Simulation summary

Within DD-PBE0 on r²SCAN geometries, amorphous Ge2As3Se5 with one added Ru atom (midgap Fermi level) (remark: not checked against measurements; a learned potential made the glass; the guest binds to a flaw of the glass in some cells) is found to have an equilibrium charge state of 0.00 e.
Within RPBE//rev-vdW-DF2, the bond scission of adsorbed AlHF2 that gives AlHF* and F* on platinum (111) (remark: no saddle was found on the path) is found to have a barrier along the proposed path, relative to the adsorbed reactant of 1.21 eV and a peak energy of the proposed reaction pathway with respect to the gaseous reactant of 0.96 eV.